Formula; Symmetry; System; Theory; Remark; Result
Sr (0001) [P6_3/mmc]/TiC (100) [Fm-3m]; -; -; r2SCAN+rVV10; -; "separation work 1.52 J/m^2; shortest nearest-neighbor distance across the interface 2.67 angstrom; ΔΦ (Sr relative to TiC) -1.79 eV"
P4/mmm Sr2Nb5O9(001) on Cmc21 Si2N2O(010); -; -; r2SCAN+rVV10; -; "shortest nearest-neighbor distance across the interface 1.64 angstrom; interface dipole (ID) -2.06 eV"
R-3m LiPb(01-12) on F-43m ZnSe(110); -; -; r2SCAN+rVV10 with HSE06 band edges; this method failed a lab check: a barrier's change between two metals on one substrate; "Schottky barrier height for electrons 0.652 eV; Schottky barrier height for holes 1.69 eV"
P-3m1 PtSe2(0001) on Pmn21 Cu2CdGeS4(010); -; -; r2SCAN+rVV10; -; "shortest nearest-neighbor distance across the interface 2.49 angstrom; interface dipole (ID) -0.157 eV"
R-3m Bi3Se4(0001) on P4bm Ba2TiSi2O8(100); -; -; r2SCAN+rVV10; this method failed a lab check: work of separation; separation work 0.393 J/m^2
Mg2Sn (110) [Fm-3m]/SnO2 (100) [P4_2/mnm], lattice match 2; -; -; r2SCAN+rVV10; -; "separation work 1.90 J/m^2; shortest nearest-neighbor distance across the interface 1.93 angstrom; interface dipole (ID) -1.93 eV"
LiGa (110) [Fd-3m]/LaYO3 (001) [Pnma] interface; -; -; r2SCAN+rVV10 with HSE06 band edges; this method failed a lab check: a barrier's change between two metals on one substrate; "Schottky barrier height for electrons 2.90 eV; Schottky barrier height for holes 3.45 eV"
2D heterostructure ZrSe2/MoTe2; -; -; r2SCAN+rVV10 with HSE06 band edges; -; conduction band offset of ZrSe2 with respect to MoTe2 -1.06 eV
TiN (100) [Fm-3m]/Cs2HgO2 (001) [I4/mmm]; -; -; r2SCAN+rVV10; this method failed a lab check: work of separation; separation work 1.45 J/m^2
IrSi (010) [Pnma]/Ba4Ta2O9 (0001) [P6_3/m] interface; -; -; r2SCAN+rVV10 with HSE06 band edges; this method failed a lab check: a barrier's change between two metals on one substrate; "Schottky barrier height for electrons 4.76 eV; Schottky barrier height for holes 0.838 eV"
I4/mmm Hf3Te2(001) on Fdd2 Sr3As4(110); -; -; r2SCAN+rVV10; -; "shortest nearest-neighbor distance across the interface 2.94 angstrom; interface dipole (ID) 0.641 eV"
Al0.125Ga0.875As0.125P0.875/GaAs0.5P0.5 on GaAs(001); -; -; HSE06 with spin–orbit coupling; -; "conduction band offset of GaAs0.5P0.5 with respect to Al0.125Ga0.875As0.125P0.875 0.240 eV; valence band offset of Al0.125Ga0.875As0.125P0.875 with respect to GaAs0.5P0.5 -0.160 eV; computed energy gap of Al0.125Ga0.875As0.125P0.875 1.65 eV; computed energy gap of GaAs0.5P0.5 1.73 eV"
tetragonal La5Ga2Bi intermetallic; I4/mcm; -; DFT-r2SCAN; -; magnetization M 0.12 μB per atom
Ta3Nb; P4/mmm; partner: MgO(001), face: (0 0 1); r2SCAN+rVV10; -; "r2SCAN+rVV10 work of adhesion to MgO(001) 0.86 J/m^2; Wad/W_coh with MgO(001) (r²SCAN+rVV10) 0.15"
Nd2S3 (100) [Pnma]/Ge (100) [Fd-3m] heterojunction; -; -; r2SCAN+rVV10 with HSE06 band edges; 4f levels left out; "valence band offset of Nd2S3 with respect to Ge -1.70 eV; conduction band offset of Nd2S3 with respect to Ge -0.944 eV"
I41/amd Sn(100) on P4/nmm CuMnAs(100); -; -; r2SCAN+rVV10; -; "separation work 1.33 J/m^2; shortest nearest-neighbor distance across the interface 2.73 angstrom; ΔΦ (Sn relative to CuMnAs) -0.225 eV"
Pm-3m Ni3Si(110) on Fm-3m Ac(110); -; -; r2SCAN+rVV10; -; "separation work 3.41 J/m^2; shortest nearest-neighbor distance across the interface 2.64 angstrom; ΔΦ (Ni3Si relative to Ac) 1.64 eV"
NaCl (100) [Fm-3m]/Cu3TaSe4 (110) [P-43m], lattice match 3; -; -; r2SCAN+rVV10; -; "separation work 0.382 J/m^2; shortest nearest-neighbor distance across the interface 2.27 angstrom; interface dipole (ID) -1.29 eV"
CaMg2Bi2 (0001) [P-3m1]/ZnTe (110) [F-43m]; -; -; r2SCAN+rVV10; -; "separation work 0.508 J/m^2; shortest nearest-neighbor distance across the interface 2.76 angstrom; interface dipole (ID) -0.669 eV"
SiGe (110) [F-43m]/MoS2 (0001) [P6_3/mmc]; -; -; r2SCAN+rVV10; -; "separation work 0.270 J/m^2; shortest nearest-neighbor distance across the interface 3.08 angstrom; interface dipole (ID) -0.157 eV"
R-3m B6O(01-12) on Pcca BiGaO3(001); -; -; r2SCAN+rVV10; -; "separation work 2.50 J/m^2; shortest nearest-neighbor distance across the interface 1.42 angstrom; interface dipole (ID) 0.310 eV"
I4/mmm In(110) on Im-3m Cs(100), fit 4; -; -; r2SCAN+rVV10; -; "separation work 0.957 J/m^2; shortest nearest-neighbor distance across the interface 3.60 angstrom; ΔΦ (In relative to Cs) 2.13 eV"
Pd (100) [Fm-3m]/Bi2TeO6 (010) [Cmce]; -; -; r2SCAN+rVV10; this method failed a lab check: work of separation; separation work 1.66 J/m^2
tetragonal O4 Si1 Zn2; I-42d; -; DFT-r2SCAN; -; magnetization M 0.00 μB per atom
Nb2GaC (0001) [P6_3/mmc]/SrZrO3 (001) [Pnma]; -; -; r2SCAN+rVV10; -; "shortest nearest-neighbor distance across the interface 2.01 angstrom; interface dipole (ID) 2.26 eV"
C (0001) [P6_3/mmc]/RbLaS2 (10-14) [R-3m], lattice match 2; -; -; r2SCAN+rVV10; this method failed a lab check: work of separation; separation work 0.305 J/m^2
P63/mmc C(0001) on C2/c SnNb2O6(001); -; -; r2SCAN+rVV10; -; "shortest nearest-neighbor distance across the interface 3.09 angstrom; interface dipole (ID) -0.483 eV"
Zr (0001) [P6_3/mmc]/Li3As (0001) [P6_3/mmc]; -; -; r2SCAN+rVV10; -; "shortest nearest-neighbor distance across the interface 2.67 angstrom; interface dipole (ID) 2.55 eV"
InSe (0001) [P6_3/mmc]/BaMoO4 (101) [I4_1/a] heterojunction; -; -; r2SCAN+rVV10 with HSE06 band edges; -; "valence band offset of InSe with respect to BaMoO4 1.25 eV; conduction band offset of InSe with respect to BaMoO4 -3.15 eV"
PdTe (10-11) [P6_3/mmc]/As2Se3 (010) [P2_1/c]; -; -; r2SCAN+rVV10; -; "shortest nearest-neighbor distance across the interface 2.44 angstrom; interface dipole (ID) 0.152 eV"
Cu (111) [Fm-3m]/CaSb2O6 (11-20) [P-31m]; -; -; r2SCAN+rVV10; -; "shortest nearest-neighbor distance across the interface 1.89 angstrom; interface dipole (ID) -0.915 eV"
Ru (0001) [P6_3/mmc]/Te4O9 (0001) [R-3] interface; -; -; r2SCAN+rVV10 with HSE06 band edges; this method failed a lab check: a barrier's change between two metals on one substrate; "Schottky barrier height for electrons 0.976 eV; Schottky barrier height for holes 2.64 eV"